According to GGA-PBEsol, the band of the rock of CH3 bonded to Si (mixed with the antisymmetric Si-C stretch of CH3 bonded to Si; the 2nd highest in wavenumber of 3 such; 2 modes per cell) at the reacting site after the step Si-H* + SiMe3(NMe2) → Si-SiMe3* + HNMe2 on Si(110), with one H on each top Si atom (1.3 nm² cell) (remark: the product may have lower forms) has a harmonic wavenumber (intensity-weighted mean) of 726 cm-1.
According to rev-vdW-DF2, the band of the bend of CH bonded to two C and Ru (the 2nd highest in wavenumber of 5 such; one mode per cell) at the reacting site after the step O-H* + RuCp2 → O-Ru(C5H5)* + CpH on α-cristobalite SiO2(101) surface with 4.9 single silanol groups per nm² (1.6 nm² per periodic cell) (remark: such values missed their lab check in r2SCAN+rVV10; the product may have lower forms) has a harmonic wavenumber of 1223 cm-1.
According to PBEsol at r2SCAN's lattice, interstitial N in 4H-SiC [P6_3mc, No. 186] (4H polytype, charge -1, C1 symmetry, local vibrational mode: the 2nd highest of 2) (remark: may lie within the host's longitudinal optical band) has a harmonic wavenumber of 972 cm-1.
At the PBEsol at r2SCAN's lattice level, a pair made of interstitial H and C on the Si site in β-Si3N4 (charge -3, C1 symmetry, local vibrational mode: the highest of 3 found about its light atoms, mainly a stretch of C-H) (remark: further local modes may be missing) shows a harmonic wavenumber of 3096 cm-1.
According to GGA-PBEsol, the band of the bend of OH bonded to two Hf (the lower in wavenumber of 2 such; one mode per cell) at the reacting site before the step O-H* + SiMe3Cl → O-SiMe3* + HCl on hydroxylated monoclinic HfO2(-111), with 2.3 terminal OH and 2.3 bridging OH per nm² (1.3 nm² cell) (remark: such values missed their lab check in r2SCAN+rVV10) has a harmonic wavenumber of 1022 cm-1.